First-principles data

Formula & Space group & Case & Method & Remark & Result \\
\hline
trigonal Ge2P2Te & P-3m1 & 2D sheet, 1 layer & PBE+D3(BJ) & - & electronic density of states near the Fermi level (within about 0.2 eV) 0.370 states/eV per atom \\
NbMn & R-3m & (10-10) surface, 6.0 Å film & LDA & doubtful & electronic density of states near the Fermi level (within about 0.2 eV) 1.282 states/eV per atom \\
MnFe3 & P-6m2 & (11-20) surface, 7.3 Å film & LDA & doubtful & electronic density of states near the Fermi level (within about 0.2 eV) 1.920 states/eV per atom \\
monoclinic CuAl2(100) slab & C2/m & 8.0 Å film & LDA & - & electronic density of states near the Fermi level (within about 0.2 eV) 0.393 states/eV per atom \\
orthorhombic Sn4Pt(110) slab & Ccce & 5.6 Å film & PBEsol & - & electronic density of states near the Fermi level (within about 0.2 eV) 0.420 states/eV per atom \\
hcp lead(10-10) slab & P63/mmc & 9.0 Å film & r2SCAN & - & electronic density of states near the Fermi level (within about 0.2 eV) 0.577 states/eV per atom \\
FeNi3 & - & (111) thin film, about 8 Å thick, with Pt for the outermost Ni & r2SCAN & - & electronic density of states near the Fermi level (within about 0.2 eV) 0.547 states/eV per atom; largest single-site spin moment (m_max) 3.201 μB \\
trigonal Ge2SiC & P3m1 & - & RPBE & - & electronic density of states near the Fermi level (within about 0.2 eV) 0.142 states/eV per atom \\
orthorhombic Sn2Ni3(100) slab & Pnma & 14.1 Å film & r2SCAN & - & electronic density of states near the Fermi level (within about 0.2 eV) 0.672 states/eV per atom \\
AgLi & - & (110) thin film, about 11 Å thick, with Zn for the outermost Li & PW91 & - & electronic density of states near the Fermi level (within about 0.2 eV) 0.354 states/eV per atom \\
tetragonal AlRuTi2(110) slab & P4/mmm & 6.6 Å film & PBEsol & - & electronic density of states near the Fermi level (within about 0.2 eV) 0.904 states/eV per atom \\
B2 CdSc & Pm-3m & - & PBEsol & - & electronic density of states near the Fermi level (within about 0.2 eV) 1.059 states/eV per atom; ⟨vF⟩ 3.343 10⁵ m/s \\
hexagonal AgCo(11-20) slab & P-6m2 & 6.6 Å film & optB88-vdW & - & electronic density of states near the Fermi level (within about 0.2 eV) 1.059 states/eV per atom; electron spin polarization in an energy window around EF -76.95 %; largest single-site spin moment (m_max) 1.725 μB \\
monoclinic WGeSi & Cm & - & LDA & - & electronic density of states near the Fermi level (within about 0.2 eV) 0.158 states/eV per atom \\
marcasite FeTe2 & Pnnm & (010) surface, 9.1 Å film & LDA & doubtful & electronic density of states near the Fermi level (within about 0.2 eV) 0.915 states/eV per atom \\
rock-salt titanium carbide & Fm-3m & - & rSCAN & - & electronic density of states near the Fermi level (within about 0.2 eV) 0.129 states/eV per atom \\
monoclinic VBiS2Se2 & Pm & - & LDA & doubtful & electronic density of states near the Fermi level (within about 0.2 eV) 0.243 states/eV per atom \\
B20 manganese monosilicide(001) slab & - & 8.9 Å film & WC & - & electronic density of states near the Fermi level (within about 0.2 eV) 0.561 states/eV per atom; electron spin polarization in an energy window around EF -38.42 %; largest single-site spin moment (m_max) 2.635 μB \\
trigonal CuNiFe(11-20) slab & P3m1 & 6.2 Å film & PBEsol & - & electronic density of states near the Fermi level (within about 0.2 eV) 0.866 states/eV per atom; electron spin polarization in an energy window around EF -56.24 %; largest single-site spin moment (m_max) 2.869 μB \\
cubic tantalum (Ta) & Im-3m & - & AM05 & - & electronic density of states near the Fermi level (within about 0.2 eV) 1.299 states/eV per atom; ⟨vF⟩ 6.146 10⁵ m/s \\
trigonal MoSiC2(11-20) slab & P3m1 & 6.2 Å film & r2SCAN & - & electronic density of states near the Fermi level (within about 0.2 eV) 0.284 states/eV per atom \\
orthorhombic TaTiSiGe & Pmmn & - & PBE & - & electronic density of states near the Fermi level (within about 0.2 eV) 0.468 states/eV per atom \\
ZnIn2 & I4/mcm & (101) surface, 10.8 Å film & PBE & - & electronic density of states near the Fermi level (within about 0.2 eV) 0.510 states/eV per atom \\
CoCuGa3 & P3m1 & (11-20) surface, 4.1 Å film & PBE & - & electronic density of states near the Fermi level (within about 0.2 eV) 0.659 states/eV per atom \\
tetragonal VTa2(110) slab & I4/mmm & 11.2 Å film & vdW-DF-cx & - & electronic density of states near the Fermi level (within about 0.2 eV) 1.391 states/eV per atom \\
MnBi & P63/mmc & (10-10) surface, 7.3 Å film & PBEsol & - & electronic density of states near the Fermi level (within about 0.2 eV) 0.524 states/eV per atom; electron spin polarization in an energy window around EF -7.27 %; largest single-site spin moment (m_max) 3.534 μB \\
CuS2 & Pa-3 & (001) surface, 11.5 Å film & LDA & - & electronic density of states near the Fermi level (within about 0.2 eV) 0.430 states/eV per atom \\
orthorhombic W3V(010) slab & Cmmm & 11.1 Å film & WC & - & electronic density of states near the Fermi level (within about 0.2 eV) 0.775 states/eV per atom \\
monoclinic WReS4 & Pm & 2D sheet, 1 layer & LDA & - & electronic density of states near the Fermi level (within about 0.2 eV) 0.493 states/eV per atom \\
Ta2NbN3 & Imm2 & (010) surface, 9.0 Å film & r2SCAN & - & electronic density of states near the Fermi level (within about 0.2 eV) 0.432 states/eV per atom \\
monoclinic SnZrSe2Te2 & Pm & - & r2SCAN & - & electronic density of states near the Fermi level (within about 0.2 eV) 0.248 states/eV per atom \\
hexagonal Cd2Y(11-20) slab & P6/mmm & 9.9 Å film & PBE & - & electronic density of states near the Fermi level (within about 0.2 eV) 1.134 states/eV per atom \\